When the reaction CCHCC(O)CH2CH2CC* → CH2C(O)CCHC* + CH2CC* on Ir(100) is calculated with rev-vdW-DF2 (remark: this method missed its lab check), the activation energy from the adsorbed reactant is 1.41 eV.